Formula, System, Method, Remark, "Core-level Zn 2p binding-energy shift (relative to its element's mean in the defect-free film, mean over the 17 sites where it's bonded to 3 O) [eV]", "Core-level Zn 2p binding-energy shift (relative to its element's mean in the defect-free film, mean over the 3 sites where it's bonded to 4 O) [eV]"
InGaZnO₄ in the amorphous phase, metal with a share of the trapped electrons at an O vacancy (charge 0), LAK ΔSCF on r2SCAN geometries, not checked against measurements; a learned potential made the glass; some sites may ionize in a larger cell; some sites include a lasting rearrangement of the glass, -0.03, -0.34